First-principles data

Task: estimate the r2SCAN meta-GGA result for CaAuF5 in P-1.
Answer: E_form -2.5 eV per atom